{"formula": "InGaAsSb", "sg": "P3m1", "xc": "MACE-MPA-0 (machine-learned potential)", "formation energy from the elements [eV per atom]": -0.21}
{"formula": "Cu3NbS3Se", "sg": "R3m", "case": "Mg-for-Cu substitution, substitution level 1/12", "xc": "PBEsol", "substitution energy [eV]": -0.01}
{"formula": "La2PtSe", "sg": "R-3m", "xc": "HSE03", "electronic DOS in a window of about ±0.2 eV centered on the Fermi energy [states/eV per atom]": 0.500}
{"formula": "Ba3Hf2ZrO9", "sg": "P-3m1", "case": "S-for-O substitution (next to 1 Hf and 1 Zr), substitution level 1/18", "xc": "PBEsol", "calculated largest energy gap near the Fermi level [eV]": 2.237, "calculated energy gap between occupied and unoccupied states [eV]": 2.237}
{"formula": "MgZnIn", "sg": "P-6m2", "case": "(11-20) surface, 13.9 Å film", "xc": "HSE06", "work function [eV]": 4.06}
{"formula": "Na2CdSnS4", "sg": "I-4", "case": "(1 0 0) surface, 16.1 Å thick layer", "xc": "r2SCAN", "surface energy γ [J/m²]": 0.40}
{"formula": "PtN2", "sg": "Pa-3", "xc": "r2SCAN", "calculated largest energy gap near the Fermi level [eV]": 1.590, "calculated energy gap between occupied and unoccupied states [eV]": 1.590}
{"formula": "Sc5IrPt4", "sg": "P4/mmm", "xc": "r2SCAN", "cell volume per atom [A^3/atom]": 17.5}
{"formula": "Sr2YSbO6", "sg": "R-3", "case": "(11-20) surface, 8.8 Å thick layer", "xc": "HLE16", "calculated bandgap [eV]": 2.68}
{"formula": "Au2GeSb", "sg": "R-3m", "case": "(11-20) surface, 5.9 Å film", "xc": "r2SCAN", "surface energy γ [J/m²]": 0.62}
{"formula": "BaZnP", "sg": "C2/m", "case": "(1 0 0) surface, 11.4 Å thick layer", "xc": "HSE06", "calculated direct gap Eg,dir [eV]": 1.044}
{"formula": "Cs2HfBr2Cl3I", "sg": "Fmm2", "xc": "TPSS", "calculated bandgap [eV]": 2.90}
{"formula": "Sc4C2F", "sg": "R-3m", "xc": "PBEsol", "electronic DOS in a window of about ±0.2 eV centered on the Fermi energy [states/eV per atom]": 0.642, "elastic stiffness c11 [GPa]": 218.7, "elastic stiffness c12 [GPa]": 65.98, "elastic stiffness c13 [GPa]": 34.23, "elastic stiffness c33 [GPa]": 148.1, "elastic stiffness c44 [GPa]": -8.48}
{"formula": "Mg2Zn3Se2Te3", "sg": "R3m", "xc": "MACE-MPA-0+D3(BJ) (machine-learned potential)", "cell volume per atom [A^3/atom]": 27.8}
{"formula": "SrCo2Zn3", "sg": "P6/mmm", "case": "neutral vacant Co site, relative to the pure elements, supercell of 36 atoms", "xc": "r2SCAN", "formation energy [eV]": -0.46}
{"formula": "NbSn2", "sg": "I4/mcm", "xc": "HSE06", "remark": "doubtful: it includes the strain energy of another functional's geometry", "formation energy from the elements [eV per atom]": -0.13}